Computed values

At the DFT-r2SCAN level, NiLa2S(001) surface (space group Cmcm, no. 63) (slab thickness = 8.2 Å) (remark: doubtful: it includes the strain energy of another functional's geometry) shows a surface energy of 1.0 J m⁻².
According to DFT-r2SCAN, a neutral Pt-on-S antisite (next to 1 Pt and 1 S) in BaPtS6 (space group P-1) (24-atom cell, from the pure elements) has a formation energy E_f of 1.6 eV.
At the HSE12s level, Mo3Ta2(0001) surface (space group R-3m, no. 166) (slab thickness = 18.5 Å) (remark: doubtful: it includes the strain energy of another functional's geometry) shows a surface energy of 3.9 J m⁻².
At the DFT-r2SCAN level, a neutral yttrium-on-iron antisite defect in FeYB (space group P4/nmm, no. 129) (24-atom supercell, elemental reference states) (remark: doubtful: it includes the strain energy of another functional's geometry) shows a formation energy E_f of 3.8 eV.
According to r²SCANh, In4Ga4Se7Te (space group Pm) has a calculated largest energy gap near the Fermi level of 1.392 eV and a calculated energy of the lowest unoccupied state relative to the highest occupied state of 1.392 eV.
According to DFT-PBEsol, Cr substituting for Fe in CaMnFeSi2 (space group I-4m2) (1 in 5) has an energy of substitution of 0.8 eV.
At the MS-PBEl level, a sheet of Hf3PtS4Te4 (space group P2/m) (1 layer) shows an electron work function of 4.8 eV.
At the DFT-HSE06 level, ZnCdMgSe3 (space group P3m1, no. 156) shows a ΔH_f of -1.0 eV per atom.
According to vdW-DF-C09, MoCu2O5 (space group C2/m, no. 12) has a total magnetic moment per atom of 0.1 μB/atom.
At the vdW-DF2 level, ZrP2O6F2 (space group P-3m1, no. 164) (remark: doubtful: it relaxed to a cell whose proportions differ from the given one's by over 8%) shows a reciprocal of the direction-averaged inverse hole effective mass of 2.132 m_0.
At the DFT-PBEsol level, Ir2Co4Pt (space group Imm2) shows an average volume per atom of 12 Å³/atom.
At the DFT-PBEsol level, Rb4OBr2(001) surface (space group I4/mmm, no. 139) (slab thickness = 8.5 Å) shows a surface energy of 0.1 J m⁻².
According to HLE17, a neutral platinum-site vacancy (site 1 of 3) in Pt4Yb3 (space group R-3, no. 148) (28 atoms/cell) has a DOS within ~0.4 eV of E_F of 0.392 states/eV per atom.
According to r²SCAN-L, a copper atom occupying a silicon lattice site in Ni2HfSi2 (space group I4/mmm, no. 139) (1 out of 10) (remark: doubtful: it includes the strain energy of another functional's geometry) has an energy of substitution of 1.6 eV.
At the PET-OMat-S (machine-learned potential) level, a vanadium atom occupying a titanium lattice site in a sheet of TiHfSSe3 (1 out of 6) shows an energy of substitution of 1.6 eV.
At the DFT-r2SCAN level, a neutral strontium-on-magnesium antisite defect in In9Mg2Sr (space group P4/mmm, no. 123) (24 atoms/cell) shows an average nearest-neighbor outward relaxation at the defect site of 0.079 Å and a maximum host-atom displacement of 0.272 Å.
At the DFT-PBEsol level, Ga2Ta3N(001) surface (space group P4_132, no. 213) (slab thickness = 7.0 Å) shows a calculated bandgap energy of 0.0 eV.
At the HISS level, a (100) thin film of Ni3Ru4 (parent-cubic {221} orientation, thickness of about 8 Å, with replacement of the outermost ruthenium by rhodium) shows a calculated bandgap energy of 0.0 eV.
According to DFT-PBEsol, NiRhSi4 (space group R-3m, no. 166) has a bulk modulus K of 170 GPa.
According to HISS, NaKPH(11-20) surface (space group P3m1, no. 156) (slab thickness = 14.9 Å) has a conduction band minimum below the vacuum level of 1.5 eV.
At the DFT-r2SCAN level, the (101) surface of Rh4CuAl5 (space group P4/mmm) (11.6 Å film) shows a DOS within ~0.2 eV of E_F of 0.386 states/eV per atom.
According to DFT-PBEsol, Ir substituting for W in HfWSi (space group Pnma) (1 in 8) has an energy of substitution of -0.2 eV.
At the DFT-PBEsol level, Ni2Co2Ru3 (space group R-3m, no. 166) shows an average volume per atom of 12 Å³/atom.
According to DFT-PBEsol, the (10-10) surface of Sc4Au3Ge (space group R-3m) (4.1 Å film) has an electron work function of 3.5 eV.